transition-state theory with Eckart tunneling on PBE0-D3(BJ)//ωB97X-D3(BJ) run on the gas-phase oxidative addition Pt(CH2CHCH2)2 + HI → PtH(CH2CHCH2)2I (remark: the same calculation in ωB97M-V missed its lab check on rates; may be far slower at low pressure) finished: log10 of the high-pressure-limit rate constant (cm³ molecule⁻¹ s⁻¹) at 100 °C = -15.5, log10 of the high-pressure-limit rate constant (cm³ molecule⁻¹ s⁻¹) at 200 °C = -15.0, log10 of the high-pressure-limit rate constant (cm³ molecule⁻¹ s⁻¹) at 300 °C = -14.7, log10 of the high-pressure-limit rate constant (cm³ molecule⁻¹ s⁻¹) at 400 °C = -14.5
ωB97M-V//ωB97X-D3(BJ) run on the gas-phase dissociation ReBr4⁻ → ReBr3 + Br⁻ (remark: not checked against measurements) finished: dissociation energy (T = 0 K) = 2.98 eV
LAK on r2SCAN geometries run on amorphous phase of In-Ga-Zn-O with 1:2:1 cation stoichiometry, In atom (neighbours O at 2.06, 2.11, 2.21, 2.22, 2.26 and 2.42 Å; nearest metal Ga at 3.09 Å; 4.48 Å from the defect) at an O vacancy (charge +1; the missing O was bonded to 1 In and 2 Ga; nearest metals Ga at 1.7 Å, In at 1.8 Å, Ga at 2.8 Å, Zn at 3.3 Å and Ga at 3.4 Å) (remark: a learned potential made the glass; this form is never the stable one in HSE06) finished: s-projected atomic spin population (PAW sphere) = 0.001 electrons, p contribution to the atom's net spin in its projector augmented-wave (PAW) sphere = 0.000 electrons, on-site d spin population (PAW sphere) = 0.000 electrons
rev-vdW-DF2 run on single WS2 sheet on a polar monolayer Al2Se3 substrate of the α-In2Se3 structure type, 2×2 on √3×√3 cells, rotated by 30°, the polar layer strained to fit, the polar layer's dipole towards WS2, which lies on its fourfold side (remark: not checked against measurements) finished: WS2 CB edge vs. vacuum below the polar layer = -5.750 eV
PBEsol ΔSCF on r2SCAN+rVV10 geometries run on α-cristobalite SiO2(101) with 4.9 single silanols per nm², Si atom (in SiH3; bonded to 3 H, and to O of the surface) of the adsorbed product of the step O-H* + Si2H6 → O-SiH3* + SiH4, coverage 0.61 per nm² (remark: its lab check passed, but had no case like this; the product may have lower forms) finished: BE(Si 2p3/2) relative to E_vac of the surface prior to adsorption (single-line experimental calibration) = 107.30 eV, silicon 2p3/2 core-electron binding energy shift (ΔCEBE) from the same level in the substrate = -1.10 eV
rev-vdW-DF2 with HSE06 band edges run on hexagonal BN, Ta_i, with the pure elements as reservoirs (remark: a lower state may be missing; not checked against measurements) finished: energy of defect formation with the Fermi level at the gap centre = 5.66 eV, most stable charge state with the Fermi level at midgap = 0.00 e
rev-vdW-DF2 run on the reaction TiBr4(g) + 4 SiH2Cl2(g) → TiSi2(s) + 2 SiBr2(g) + 8 HCl(g) (remark: this method missed its lab check, putting depositions too far uphill) finished: electronic contribution to the reaction energy = 8.73 eV, ΔrG at 200 °C, pi = 1 bar for every gas = 5.39 eV, ΔrG at 300 °C, pi = 1 bar for every gas = 4.75 eV, ΔrG at 400 °C, pi = 1 bar for every gas = 4.10 eV
ωB97M-V//ωB97X-D3(BJ) run on gas-phase dissociation tBuF⁺ → CH3CF(CH2)CH3 + H⁺, parent molecule: tert-butyl fluoride (remark: not checked against measurements) finished: dissociation energy (T = 0 K) = 7.45 eV
r2SCAN+rVV10 run on multilayer MoSe2 with 6 layers ordered AbA, BcB, CaC, AbA, BcB, CaC from the bottom up, sites lettered from the bottom, anions in capitals (remark: not checked against measurements) finished: calculated electronic band gap = 1.0 eV
PW6B95-D3(BJ)//ωB97X-D3(BJ) run on gas-phase reaction Ru(C2H5)Cp(CO)2 + Si(NH2)4 → Ru(NHSi(NH2)3)Cp(CO)2 + C2H6, second reactant: a molecular model of an amino group; surface modeled: silicon nitride (remark: not checked against measurements) finished: ΔHr(T = 298 K) = 12.4 kJ/mol
r2SCAN+rVV10 run on a free-standing (-111) film of 5 cation layers cut from monoclinic (P21/c) HfO2, at +1.5% biaxial strain, bare (remark: not checked against measurements) finished: cation interlayer distance d_1,2, counted from the surface and averaged over the two sides of the slab = 3.118 Å, cation interlayer distance d_2,3, counted from the surface and averaged over the two sides of the slab = 3.107 Å
harmonic transition-state theory on r2SCAN+rVV10//rev-vdW-DF2 run on the reaction Al(CH3)2* + Ti(CH3)Cl3* → Al(CH3)2Cl* + Ti(CH3)Cl2* on Al-terminated γ-TiAl(110) (remark: the same calculation in rev-vdW-DF2 missed its lab check on barriers; the energy of spin polarization is rev-vdW-DF2's; only an estimate, as no saddle converged; the slab's lower magnetic state isn't used) finished: log10(kf/s⁻¹) at 200 °C, per site at unit coverages = 7.8, log10(kf/s⁻¹) at 300 °C, per site at unit coverages = 8.5, log10(kf/s⁻¹) at 400 °C, per site at unit coverages = 9.0, log10(k_rev/s⁻¹) at 300 °C, per site at unit coverages = 9.6